{"compound": "CsRbCuAuCl6", "space_group": "I-4m2", "method": "LC-ωPBE", "computed bandgap [eV]": 5.92}
{"compound": "Ta3Pt4", "system": "(110) slab, about 7 Å thick", "method": "hybrid DFT (HSE06)", "computed bandgap [eV]": 0.00}
{"compound": "ordered Zn0.5Cd0.5As2", "space_group": "F222", "method": "WC", "computed bandgap [eV]": 0.20}
{"compound": "Hf4InSn", "space_group": "P4/mcc", "method": "DFT-PBEsol", "computed bandgap [eV]": 0.00}